Computed values

## amorphous indium gallium zinc oxide with an atomic ratio of In:Ga:Zn = 2:2:1, O atom (neighbours Ga at 1.81 Å (which has 4 O), Zn at 2.00 Å (5 O), In at 2.15 Å (6 O), In at 2.51 Å (6 O)), defect-free, quenched sample 8
LAK ΔSCF on r2SCAN geometries results
remark: not checked against measurements; a learned potential made the glass
core-level O 1s binding-energy shift (relative to its element's mean in the defect-free film): -0.14 eV

## amorphous ternary oxide containing indium and gallium in a mole ratio of 3 to 1, O atom (neighbours Ga at 1.91 Å (which has 5 O), In at 2.09 Å (5 O), In at 2.35 Å (6 O), In at 2.40 Å (6 O); 2.88 Å from the defect) at an O vacancy (charge +2; the missing O was bonded to 2 In and 1 Ga; nearest metals In at 2.1 Å, Ga at 2.4 Å, In at 2.8 Å, In at 3.1 Å and In at 3.5 Å)
r2SCAN ΔSCF results
remark: not checked against measurements; a learned potential made the glass; includes a lasting rearrangement of the glass; without the cell's charged background, about 0.2 eV higher per unit of positive charge
core-level O 1s binding-energy shift (relative to its element's mean in the defect-free film): 0.11 eV

## amorphous InGaZnO4 with a surface OH density of 6.9 nm⁻², O atom (bonded to 2 O) of intact adsorbed O3, coverage 0.86 per nm²
PBEsol ΔSCF on r2SCAN+rVV10 geometries results
remark: not checked against measurements; one small patch, and a learned potential made the glass; the surface is metastable, as it has a lower form; a bond of the surface opens; less sure, as electrons probably drifted into a level that the hole pulls down
core-level O 1s binding-energy shift (relative to O bonded to 2 O in gaseous O3): -7.55 eV

## amorphous In-Ga-Zn oxide (In:Ga:Zn = 1:3:2), O atom (neighbours Ga at 1.85 Å (which has 4 O), Zn at 2.05 Å (5 O), In at 2.19 Å (4 O), In at 2.39 Å (6 O); 2.62 Å from the defect) at interstitial H (charge -1; as H on metal; nearest metals In at 1.8 Å, Zn at 2.0 Å, In at 2.8 Å, Ga at 2.9 Å and Zn at 3.2 Å)
r2SCAN ΔSCF results
remark: not checked against measurements; a learned potential made the glass; usually not the lowest form at this charge; without the cell's charged background, about 0.2 eV higher per unit of positive charge
core-level O 1s binding-energy shift (relative to its element's mean in the defect-free film): -0.46 eV

## amorphous In-Ga-Zn oxide (In:Ga:Zn = 4:2:3), O atom (neighbours In at 2.10 Å (which has 5 O), In at 2.18 Å (5 O), In at 2.18 Å (5 O), In at 2.52 Å (6 O); 2.43 Å from the defect) at an O vacancy holding two H (charge 0; as two H on metals; the missing O was bonded to 3 In; nearest metals In at 1.9 Å, In at 2.2 Å, In at 2.3 Å, Zn at 2.9 Å and Zn at 3.2 Å)
HSE06 ΔSCF on r2SCAN geometries results
remark: not checked against measurements; a learned potential made the glass
core-level O 1s binding-energy shift (relative to its element's mean in the defect-free film): -0.74 eV

## dried a-SiO2 with strained, exposed Si atoms and 1.4 free OH groups per nm², O atom (in CHO2; bonded to C, and to Si of the surface) of reacted HCOOH (split into CHO2 (on Si) and H (on O)), coverage 0.69 per nm²
HSE06 ΔSCF on r2SCAN+rVV10 geometries results
remark: not checked against measurements; one small patch, and a learned potential made the glass; the surface is metastable, as it has a lower form; other products may be lower
core-level O 1s binding-energy shift (relative to O bonded to C in gaseous HCOOH): 0.81 eV

## amorphous ternary oxide containing indium and gallium in a mole ratio of 1 to 5, O atom (neighbours Ga at 1.82 Å (which has 4 O), Ga at 1.88 Å (4 O), Ga at 2.04 Å (4 O); 2.3 Å from the defect) at an O vacancy (charge 0; the missing O was bonded to 3 Ga; nearest metals Ga at 1.5 Å, Ga at 1.6 Å, Ga at 2.2 Å, Ga at 3.5 Å and Ga at 3.9 Å)
r2SCAN ΔSCF results
remark: not checked against measurements; a learned potential made the glass
core-level O 1s binding-energy shift (relative to its element's mean in the defect-free film): 0.05 eV

## Hf0.5Zr0.5O2/SiO2 bilayer on (001) silicon, O atom (bonded to 2 Si at 1.60 Å with an angle of 158°; 3.0 Å into the amorphous SiO2 from the SiO2/Hf0.5Zr0.5O2 interface nearest the channel's upper face) in a stack
PBEsol ΔSCF on HSE06 geometries results
remark: atoms' shifts narrowly missed their lab check; one small model of the interface
core-level O 1s binding-energy shift (relative to the mean line inside the amorphous SiO2 on the channel's upper face): -0.06 eV
initial-state part of the O 1s shift (relative to the mean line inside the amorphous SiO2 on the channel's upper face): -0.18 eV
final-state (screening) part of the O 1s shift (relative to the mean line inside the amorphous SiO2 on the channel's upper face): 0.12 eV

## Al2O3 film on the Al0.25Ga0.75N(0001) substrate, O atom (bonded to 4 Al at 1.78 to 2.15 Å; 2.4 Å from the defect's centre; 4.9 Å into the amorphous Al2O3 from the interface at the Ga face (0001) of Al0.25Ga0.75N) at an O vacancy (charge 0; 3.9 Å into the amorphous Al2O3 from the interface at the N face (000-1) of Al0.25Ga0.75N) in a stack
r2SCAN ΔSCF on HSE06 geometries results
remark: atoms' shifts narrowly missed their lab check; one small model of the interface; the glass has partly ordered
core-level O 1s binding-energy shift (relative to the same atom without the defect): -0.21 eV

## monoclinic ZrO2 [P21/c], Cu on Zr's site, charge -3, atom: O with 2 Zr at 1.96 to 2.05 Å and 1 Cu at 1.97 Å, 2.0 Å from the defect
PBEsol ΔSCF on r2SCAN geometries results
remark: such values missed their lab check
core-level O 1s binding-energy shift (relative to the same site in the perfect crystal): -0.72 eV
core-level O 1s binding-energy shift (relative to the mean over O's sites in the perfect crystal): -0.94 eV

## amorphous ternary oxide containing indium and zinc in a mole ratio of 1 to 2, O atom (of a hydroxyl; neighbours In at 2.11 Å (which has 4 O), In at 2.18 Å (6 O); H at 0.992 Å; 0.99 Å from the defect) at an O vacancy holding two H (charge +2; as one H on metal and a hydroxyl; the missing O was bonded to 2 In and 2 Zn; nearest metals Zn at 1.9 Å, In at 2.0 Å, In at 2.3 Å, Zn at 3.0 Å and Zn at 3.5 Å)
HSE06 ΔSCF on r2SCAN geometries results
remark: a learned potential made the glass; without the cell's charged background, about 0.2 eV higher per unit of positive charge
core-level O 1s binding-energy shift (relative to its element's mean in the defect-free film): 1.13 eV

## β-Ga2O3 [C2/m], P at the Ga position (PGa), charge +2, on the Ga site with 4 O at 1.84 to 1.87 Å, atom: O with 1 P at 1.55 Å and 1 Ga at 2.14 Å, 1.6 Å from the defect
HSE06 ΔSCF on r2SCAN geometries results
remark: such values missed their lab check
core-level O 1s binding-energy shift (relative to the same site in the perfect crystal): 1.77 eV
core-level O 1s binding-energy shift (relative to the mean over O's sites in the perfect crystal): 1.87 eV

## clean (010) face of orthorhombic NiSi (Pnma, shortest axis b), O atom (bonded to H and C, and to Si of the surface) of intact adsorbed EtOH, coverage 0.89 per nm²
RPBE ΔSCF on r2SCAN+rVV10 geometries results
remark: not checked against measurements; the thin slab distorts; the surface is metastable, as it has a lower form
core-level O 1s binding-energy shift (relative to O bonded to H and C in gaseous EtOH, after adding the adsorbate-free surface's work function): -0.37 eV

## clean Co(0001), O atom (in C5MoO5; bonded to C and Mo) of reacted Mo(CO)6 (split into C5MoO5 (on Co) and CO (on Co)), coverage 1.19 per nm²
PBEsol ΔSCF on r2SCAN+rVV10 geometries results
remark: not checked against measurements; other products may be lower
core-level O 1s binding-energy shift (relative to O bonded to C in gaseous hexacarbonylmolybdenum, after adding the adsorbate-free surface's work function): -3.52 eV

## baddeleyite-type HfO2, atom: O with 4 Hf at 2.14 to 2.25 Å
r2SCAN ΔSCF results
remark: such values missed their lab check
core-level O 1s binding-energy shift (relative to the mean over O's sites in the perfect crystal): 0.24 eV

## a-SiO2 on monolayer MoS2, O atom (bonded to 2 Si at 1.62 to 1.63 Å with an angle of 124°; 6.4 Å into the amorphous SiO2 from the interface) in a stack
r2SCAN ΔSCF on HSE06+D3(BJ) geometries results
remark: atoms' shifts narrowly missed their lab check; one small model of the interface
core-level O 1s binding-energy shift (relative to the mean line inside the amorphous SiO2): -0.05 eV

## amorphous In-Ga-Zn oxide (In:Ga:Zn = 3:1:1), O atom (neighbours Ga at 1.88 Å (which has 4 O), In at 2.10 Å (4 O), In at 2.12 Å (5 O); 2.56 Å from the defect) at an O vacancy (charge +2; the missing O was bonded to 3 In; nearest metals In at 2.6 Å, In at 2.6 Å, In at 2.7 Å, In at 3.1 Å and In at 3.5 Å)
HSE06 ΔSCF on r2SCAN geometries results
remark: not checked against measurements; a learned potential made the glass; without the cell's charged background, about 0.2 eV higher per unit of positive charge
core-level O 1s binding-energy shift (relative to its element's mean in the defect-free film): 0.83 eV

## HfO2 on In3GaZn2O8 (both amorphous), O atom (bonded to 3 Hf at 2.12 to 2.34 Å; 3.5 Å from the defect's centre; 2.1 Å into the amorphous HfO2 from the interface) at an O vacancy (charge +2; 4.4 Å into the amorphous HfO2 from the interface) in a stack
PBEsol ΔSCF on HSE06 geometries results
remark: atoms' shifts narrowly missed their lab check; one small model of the interface; includes a wider rearrangement of the stack; atoms move off their sites; the defect has rebonded away from its first site; includes this model's interface dipole
core-level O 1s binding-energy shift (relative to the mean line inside the amorphous In3GaZn2O8 without the defect): 0.14 eV
initial-state part of the O 1s shift (relative to the mean line inside the amorphous In3GaZn2O8 without the defect): 0.17 eV
final-state (screening) part of the O 1s shift (relative to the mean line inside the amorphous In3GaZn2O8 without the defect): -0.03 eV

## rutile GeO2 [P42/mnm], complex formed by Al at the Ge position and a vacancy on the O sublattice (AlGe–VO), charge -1, atom: O with 1 Al at 1.86 Å and 2 Ge at 1.87 to 1.89 Å, 1.9 Å from the defect
PBEsol ΔSCF on r2SCAN geometries results
remark: such values missed their lab check
core-level O 1s binding-energy shift (relative to the perfect crystal): -0.50 eV

## W(001)/o-Hf0.5Zr0.5O2/W(001) capacitor, O atom (bonded to 2 Zr at 2.10 to 2.13 Å and 2 Hf at 2.15 to 2.35 Å; 4.4 Å into the orthorhombic Hf0.5Zr0.5O2 from the electrode's outer plane that the polarization points away from) in a stack
r2SCAN ΔSCF results
remark: atoms' shifts narrowly missed their lab check; one small model of the interface; the shift's zero is unsure by a few tenths of an eV
core-level O 1s binding-energy shift (relative to the mean line 3 to 5.5 Å from the metal in the orthorhombic Hf0.5Zr0.5O2): 0.54 eV

## AsGa, complex formed by B at the Ga position and O at the As position (BGa–OAs), charge +1, atom: O with 1 B at 1.32 Å and 1 Ga at 1.99 Å, part of the defect
PBEsol ΔSCF on r2SCAN geometries results
remark: such values missed their lab check; one k-point can split like atoms by about 0.3 eV; less sure, as charge may have moved towards the hole
core-level O 1s binding-energy shift (relative to O on As's site at charge +1): 0.33 eV

## a-Al2O3 on monolayer MoS2, O atom (bonded to 3 Al at 1.79 to 1.83 Å; 3.0 Å from the defect's centre; 2.3 Å into the amorphous Al2O3 from the interface) at an O dangling bond (backed by one Al) (charge +1; 0.2 Å into the amorphous Al2O3 from the interface) in a stack
r2SCAN ΔSCF on HSE06+D3(BJ) geometries results
remark: atoms' shifts narrowly missed their lab check; one small model of the interface; atoms move off their sites
core-level O 1s binding-energy shift (relative to the mean line inside the amorphous Al2O3 without the defect): 1.41 eV

## α-Al2O3 [R-3c], Se at the O position (SeO), charge 0, atom: O with 4 Al at 1.82 to 2.13 Å, 2.7 Å from the defect
PBEsol ΔSCF on r2SCAN geometries results
remark: such values missed their lab check
core-level O 1s binding-energy shift (relative to the perfect crystal): -0.44 eV

## monoclinic ZrO2(001) film on an amorphous SiO2 substrate, O atom (bonded to 3 Zr at 2.05 to 2.10 Å; 5.9 Å into the monoclinic ZrO2 from the interface) in a stack
r2SCAN ΔSCF on HSE06 geometries results
remark: atoms' shifts narrowly missed their lab check; one small model of the interface
core-level O 1s binding-energy shift (relative to the mean line inside the monoclinic ZrO2): -0.06 eV

## amorphous indium gallium zinc oxide with an atomic ratio of In:Ga:Zn = 3:2:1, O atom (neighbours Ga at 1.92 Å (which has 5 O), In at 2.17 Å (6 O), In at 2.20 Å (5 O), In at 2.32 Å (5 O)), defect-free, quenched sample 1
HSE06 ΔSCF on r2SCAN geometries results
remark: not checked against measurements; a learned potential made the glass
core-level O 1s binding-energy shift (relative to its element's mean in the defect-free film): -0.06 eV

## Al2O3 on InGaZn4O7 (both amorphous), O atom (bonded to 1 H at 0.96 Å, 1 Al at 1.90 Å and 1 In at 2.26 Å; bonded to the added H; 1.2 Å into the amorphous Al2O3 from the interface) at an O vacancy with added 2 H (charge +2; 0.1 Å into the amorphous Al2O3 from the interface) in a stack
HSE06 ΔSCF results
remark: atoms' shifts narrowly missed their lab check; one small model of the interface; includes a wider rearrangement of the stack; atoms move off their sites; includes this model's interface dipole
core-level O 1s binding-energy shift (relative to the mean line inside the amorphous InGaZn4O7 without the defect): 2.06 eV

## amorphous ternary oxide containing indium and zinc in a mole ratio of 1 to 3, O atom (neighbours Zn at 1.96 Å (which has 4 O), In at 2.18 Å (6 O), In at 2.26 Å (6 O), In at 2.38 Å (6 O); 3.27 Å from the defect) at an O vacancy (charge 0; the missing O was bonded to 1 In and 3 Zn; nearest metals Zn at 1.8 Å, Zn at 1.8 Å, Zn at 1.8 Å, In at 2.2 Å and Zn at 3.1 Å)
LAK ΔSCF on r2SCAN geometries results
remark: not checked against measurements; a learned potential made the glass; includes a lasting rearrangement of the glass
core-level O 1s binding-energy shift (relative to its element's mean in the defect-free film): -0.53 eV

## amorphous In-Ga-Zn oxide (In:Ga:Zn = 1:1:2), O atom (neighbours Zn at 1.95 Å (which has 4 O), Zn at 2.00 Å (4 O), Zn at 2.04 Å (4 O), Zn at 2.07 Å (4 O)), defect-free, quenched sample 6
r2SCAN ΔSCF results
remark: not checked against measurements; a learned potential made the glass
core-level O 1s binding-energy shift (relative to its element's mean in the defect-free film): 0.20 eV

## amorphous ternary oxide containing indium and gallium in a mole ratio of 1 to 1, O atom (neighbours Ga at 1.93 Å (which has 3 O), Ga at 1.93 Å (6 O), In at 2.19 Å (6 O); 3.29 Å from the defect) at an O vacancy holding one H (charge -1; as H on metal; the missing O was bonded to 3 In and 1 Ga; nearest metals Ga at 1.7 Å, In at 1.8 Å, In at 2.5 Å, Ga at 3.6 Å and Ga at 3.7 Å)
HSE06 ΔSCF on r2SCAN geometries results
remark: not checked against measurements; a learned potential made the glass; metals trap two of the electrons, and in HSE06 such forms are almost never as stable as charge +1; without the cell's charged background, about 0.2 eV higher per unit of positive charge
core-level O 1s binding-energy shift (relative to its element's mean in the defect-free film): -0.69 eV

## 4H-SiC slab with SiO2-covered polar surfaces, O atom (bonded to 2 Si at 1.59 to 1.63 Å with an angle of 127°; 1.6 Å from the defect's centre; 2.8 Å into the amorphous SiO2 from the interface at the Si face (0001) of 4H-SiC) at a Si dangling bond (backed by three O) (charge +1; 4.3 Å into the amorphous SiO2 from the interface at the Si face (0001) of 4H-SiC) in a stack
r2SCAN ΔSCF on HSE06 geometries results
remark: atoms' shifts narrowly missed their lab check; one small model of the interface
core-level O 1s binding-energy shift (relative to the mean line inside the amorphous SiO2 without the defect): 1.34 eV

## clean MgO(100), O atom (bonded to H and O, and to Mg of the surface; donating an H bond to O; one of 2 alike) of intact adsorbed H2O2, coverage 0.71 per nm²
r2SCAN ΔSCF on r2SCAN+rVV10 geometries results
remark: not checked against measurements; less sure, as electrons probably drifted into a level that the hole pulls down
core-level O 1s binding-energy shift (relative to O bonded to H and O in gaseous H2O2): -3.22 eV
final-state (screening) part of the O 1s shift (relative to O bonded to H and O in gaseous H2O2): -2.27 eV

## SiO2 on Si0.75Ge0.25(110) strained to Si, O atom (bonded to 2 Si at 1.62 to 1.64 Å with an angle of 151°; 0.5 Å into the amorphous SiO2 from the interface) in a stack
PBEsol ΔSCF on HSE06 geometries results
remark: atoms' shifts narrowly missed their lab check; one small model of the interface
core-level O 1s binding-energy shift (relative to the mean line inside the amorphous SiO2): -0.98 eV
initial-state part of the O 1s shift (relative to the mean line inside the amorphous SiO2): 0.06 eV
final-state (screening) part of the O 1s shift (relative to the mean line inside the amorphous SiO2): -1.04 eV